{"formula": "MgCd3O4", "sg": "P-43m", "case": "interstitial Mg, in the growth that favours it most", "xc": "r²SCAN with HSE06 band edges", "remark": "further charges may be stable", "formation energy with the Fermi level at midgap [eV]": -0.50}
{"formula": "orthorhombic CoAsS (cobalt sulfarsenide)", "sg": "Pmn2_1, no. 31", "case": "substitutional P on the S site, defect formation energy minimized over growth conditions", "xc": "r²SCAN with HSE06 band edges", "formation energy with the Fermi level at midgap [eV]": 0.06}
{"formula": "tetragonal MgZnSn2As4", "sg": "I-4, no. 82", "case": "substitutional O on the As site, defect formation energy minimized over growth conditions", "xc": "r²SCAN+rVV10 with HSE06 band edges", "remark": "further charges may be stable", "formation energy with the Fermi level at midgap [eV]": 3.05}
{"formula": "tetragonal AgCuCdSnSe4", "sg": "I-4, no. 82", "case": "vacancy on the Cu sublattice, defect formation energy minimized over growth conditions", "xc": "r²SCAN+rVV10 with HSE06 band edges", "formation energy with the Fermi level at midgap [eV]": 0.37}
{"formula": "rhombohedral Ba2SeS", "sg": "R-3m, no. 166", "case": "substitutional K on the Ba site, defect formation energy minimized over growth conditions", "xc": "r²SCAN+rVV10 with HSE06 band edges", "remark": "further charges may be stable", "formation energy with the Fermi level at midgap [eV]": -0.05}
{"formula": "WMoSe2S2", "sg": "P-6m2", "case": "N on S's site, in the growth that favours it most", "xc": "r²SCAN+rVV10 with HSE06 band edges", "formation energy with the Fermi level at midgap [eV]": 1.17}
{"formula": "LaBi3Se6", "sg": "P21/m", "case": "Fe on La's site, in the growth that favours it most", "xc": "r²SCAN+rVV10 with HSE06 band edges", "formation energy with the Fermi level at midgap [eV]": 1.28}
{"formula": "monoclinic La(CN2)Cl", "sg": "P2_1/m, no. 11", "case": "Cl self-interstitial, at the chemical potentials of the host's decomposition phases", "xc": "r²SCAN with HSE06 band edges", "remark": "further charges may be stable", "formation energy with the Fermi level at midgap [eV]": 4.87}
{"formula": "MgGeTe2", "sg": "R-3m", "case": "Ge on Te's site, in the growth that favours it most", "xc": "r²SCAN+rVV10 with HSE06 band edges", "remark": "further charges may be stable", "formation energy with the Fermi level at midgap [eV]": 1.48}
{"formula": "rhombohedral Bi3InO6", "sg": "R-3, no. 148", "case": "substitutional Sn on the In site, Wyckoff site 3a, (x, y, z) = (0, 0, 0), atomic chemical potentials minimizing the defect formation energy", "xc": "r²SCAN with HSE06 band edges", "remark": "further charges may be stable", "formation energy with the Fermi level at midgap [eV]": -0.16}
{"formula": "orthorhombic Mg5Se4S", "sg": "Immm, no. 71", "case": "vacancy on the Se sublattice, Wyckoff position 4j (0.5, 0, 0.3), chemical potential limit giving the lowest defect formation energy", "xc": "r²SCAN with HSE06 band edges", "remark": "further charges may be stable", "formation energy with the Fermi level at midgap [eV]": 0.10}
{"formula": "monoclinic LaBi3Te6", "sg": "P2_1/m, no. 11", "case": "antisite La on the Bi sublattice, Wyckoff site 2e at 0.96, 0.25, 0.7, growth conditions giving the lowest defect formation energy", "xc": "r²SCAN+rVV10 with HSE06 band edges", "formation energy with the Fermi level at midgap [eV]": 0.18}
{"formula": "monoclinic SrTe2F10", "sg": "C2/c, no. 15", "case": "substitutional Sb on the Te site, defect formation energy minimized over growth conditions", "xc": "r²SCAN+rVV10 with HSE06 band edges", "formation energy with the Fermi level at midgap [eV]": 0.23}
{"formula": "orthorhombic Hg3CdS4", "sg": "Pmn2_1, no. 31", "case": "substitutional Li on the Hg site, Wyckoff site 2a, (x, y, z) = (0, 0.17, 0), atomic chemical potentials minimizing the defect formation energy", "xc": "r²SCAN+rVV10 with HSE06 band edges", "formation energy with the Fermi level at midgap [eV]": 0.37}
{"formula": "orthorhombic Li2PdO2", "sg": "Immm, no. 71", "case": "substitutional F on the O site, defect formation energy minimized over growth conditions", "xc": "r²SCAN with HSE06 band edges", "formation energy with the Fermi level at midgap [eV]": 2.21}
{"formula": "ZnBeTe2", "sg": "Pmn21", "case": "Zn vacancy, in the growth that favours it most", "xc": "r²SCAN+rVV10 with HSE06 band edges", "remark": "further charges may be stable", "formation energy with the Fermi level at midgap [eV]": -0.02}